* Im-3m Na(100) on Pm-3m UO3(100): r²SCAN+rVV10 (remark: this method failed a lab check: work of separation) work of separation 1.91 J/m²
* Fm-3m TiN (100) grown on I4_1/amd BaCu2O2 (101), fit 2: r²SCAN+rVV10 shortest distance across 1.81 Å, interface dipole 1.62 eV
* R-3m LiRhO2(0001) on I41/a CaZnF4(101): r²SCAN+rVV10 with HSE06 band edges valence offset (film less substrate) 4.62 eV, conduction offset (film less substrate) 0.177 eV
* amorphous Al0.8Hf0.2O1.6 gate dielectric on 4H-SiC: r²SCAN with hybrid band edges (remark: a learned potential made the glass; this method failed a lab check: barrier for electrons) electron barrier 1.22 eV
* Fm-3m Al (111) grown on R3m Ga3PO7 (11-20): r²SCAN+rVV10 shortest distance across 1.77 Å
* Fm-3m Ag(100) on P-3m1 Mg3Sb2(10-11): r²SCAN+rVV10 shortest distance across 2.56 Å, interface dipole 1.00 eV
* P6_3/mmc Ti2AlC (0001) grown on Fm-3m Cu (100), fit 3: r²SCAN+rVV10 work of separation 4.31 J/m², shortest distance across 2.55 Å, contact potential 0.189 eV
* P4/mmm NbIr(101) on P41212 TeO2(101): r²SCAN+rVV10 with HSE06 band edges (remark: this method failed a lab check: a barrier's change between two metals on one substrate) electron barrier 1.78 eV, hole barrier 2.35 eV
* Im-3m Ta (110) grown on Pnma LaRhO3 (100), fit 2: r²SCAN+rVV10 shortest distance across 2.03 Å, interface dipole 0.477 eV
* Pmmn Cu3Ge (100) grown on P-3m1 Rb2PtC2 (11-20): r²SCAN+rVV10 shortest distance across 2.28 Å, interface dipole 2.90 eV
* 2D heterostructure MoSeS/HfSe2: r²SCAN+rVV10 with HSE06 band edges electron barrier from the lower sheet into the upper 0.389 eV
* Fm-3m HfO2(111) on R-3m Sr3P2O8(0001): r²SCAN+rVV10 work of separation 0.405 J/m², shortest distance across 2.70 Å, interface dipole 0.459 eV
* Im-3m W (110) grown on Pbam Pb3O4 (110): r²SCAN+rVV10 shortest distance across 1.79 Å, interface dipole 0.952 eV
* SrHf0.5Ti0.5O3/BiScO3 on SrHf0.5Ti0.5O3(001): a dielectric-dependent hybrid + SOC (remark: this method failed a lab check: barrier for electrons) electron barrier from the first layer into the second -0.182 eV
* GaAs0.75Sb0.25/Al0.125Ga0.875As heterojunction on a (001) GaAs substrate: HSE06 + SOC electron barrier from the first layer into the second 0.0412 eV, hole barrier from the first layer into the second 0.457 eV, calculated first layer's gap 0.941 eV, calculated second layer's gap 1.44 eV
* Pnma Pd3B(001) on Fm-3m Cu(110), fit 2: r²SCAN+rVV10 work of separation 3.20 J/m², shortest distance across 2.04 Å, contact potential 0.458 eV